Calculated properties

Rb2Cs (space group P6_3/mmc)
functional: DFT (PBEsol)
phonon-limited resistivity at 300 K: 19.7 μΩ cm

K4Cl (space group P-3m1)
functional: DFT (PBEsol)
phonon-limited resistivity at 300 K: 11.8 μΩ cm